According to DFT (PBE), M'-YTaO4 in P2/c (-1.5% biaxial strain in the (001) plane) has an electron effective mass m* of 1.79 m0.
According to r2SCAN meta-GGA, ZnHgSSe in P3m1 (at 1 GPa) has an electron effective mass m* of 0.08 m0.
At the DFT-LDA level, Al2S2Te in I41md (remark: doubtful) shows an electron effective mass m* of 0.67 m0.
According to DFT-LDA, ZrSnS2Se2 in No. 156 (+1% strain applied along the [1-100] axis) (remark: doubtful: the gap is so narrow that the bands may be inverted) has an electron effective mass m* of 0.38 m0.
According to DFT-LDA, Cu2Al2SSe3 in No. 5 has an electron effective mass m* of 0.14 m0.
At the DFT (PBE) level, Ga5AlN6 in Cm (+4.5% biaxial strain in the (100) plane) shows an electron effective mass m* of 0.14 m0.
According to GLLB-SC, the magnesium zinc oxide MgZnO2 in No. 115 has an electron effective mass m* of 0.35 m0.
At the DFT (PBE) level, the yttrium gallium nitride YGa5N6 in No. 12 shows an electron effective mass m* of 0.12 m0.
According to DFT (PBEsol), Mg4S3Te in No. 6 (+1.5% strain applied along the [010] axis) has an electron effective mass m* of 0.23 m0.
At the DFT (PBE) level, Ga5P2As3 in No. 119 shows an electron effective mass m* of 0.04 m0.
According to DFT (PBEsol), zinc-blende SiGe in No. 216 (uniaxial strain ∥ [111]: +2%, transverse dimensions constant) (remark: doubtful: the k-points may have missed a band edge, or a crossing of bands) has an electron effective mass m* of 0.28 m0.
According to RPBE+D3, defect chalcopyrite CdAl2Te4 (under biaxial strain of -3% in the (001) plane) has an electron effective mass m* of 0.30 m0.